Computed values

Task: estimate the r²SCAN+rVV10//rev-vdW-DF2 result for the dissociation step *CCCCC → *CCCC + *C on the (110) facet of IrAl terminated by both Al and Ir (remark: not checked against measurements).
Answer: reaction energy (each species adsorbed separately) 0.24 eV

Task: estimate the scalar-relativistic r²SCAN result for a free pair of neutral strontium and antimony atoms (lowest electronic state found, relative to the separated-atom limit) (remark: not checked against measurements).
Answer: interaction energy (1.3 Å apart) 77.74 eV, interaction energy (1.4 Å apart) 53.75 eV, interaction energy (1.5 Å apart) 37.14 eV, interaction energy (1.6 Å apart) 25.68 eV, interaction energy (1.8 Å apart) 12.22 eV and interaction energy (2 Å apart) 5.404 eV

Q: What does r²SCAN ΔSCF on r²SCAN+rVV10 geometries give for a Sn atom (bonded to 4 N) of gaseous tetrakis(ethylmethylamido)tin (Sn(NEtMe)4) (isolated molecular species) (remark: its calibration, in a metal, may not carry over)?
A: The core-level Sn 3d5/2 binding energy (from the vacuum level, calibrated to one measured line) is 491.40 eV.

Q: What does r²SCAN+rVV10 give for 3-hexyne adsorbed on TiN(111), with a full layer of O in the places of the next N, and H on one O in three (coverage 0.62 per nm², intact) (remark: an idealized termination)?
A: The deformation energy of the surface is 0.02 eV, the deformation energy of the adsorbate is 0.01 eV, the interaction energy of the deformed adsorbate and surface is -0.88 eV and the nonlocal dispersion term of the adsorption energy is -0.42 eV.